1. chalcopyrite silver aluminum telluride, Ag diffusion via vacancies, ion charge: 1, path: the easiest: r2SCAN+rVV10 on a learned potential's paths migration barrier 0.50 eV
2. ordered ferroelectric HZO, Ge_i migration, neutral: HSE06 migration barrier (along [0 0 1]) 1.40 eV
3. In2O3, Ge migration by the vacancy mechanism, bixbyite, on In's site, paired with a vacancy of In, charge -2: r2SCAN (remark: this method missed its lab check) migration barrier (in all three dimensions) 2.25 eV
4. wurtzite aluminum nitride, Co_i migration, neutral, unpaired electrons: 1: HSE06 (remark: The lowest form's or the saddle's largest moves, in the smaller cell and then in HSE06, add up to over 0.8 Å, so HSE06's value is less sure) migration barrier (within the (0 0 1) plane) 0.76 eV
5. C, B migration by the interstitial mechanism, diamond-cubic, charge +1: RPA+ on r2SCAN's orbitals migration barrier (in all three dimensions) 0.60 eV
6. CdTe, Si migration by the interstitial mechanism, zinc-blende, charge +2: HSE06 (remark: this method missed its lab check) migration barrier (in all three dimensions) 0.78 eV
7. Ge3 Sn1 (#115), Ge diffusion via vacancies, path: the easiest: r2SCAN on a learned potential's paths migration barrier 0.71 eV
8. zincblende gallium phosphide, N_i migration, -1 charge state: r2SCAN migration barrier (in all three dimensions) 1.92 eV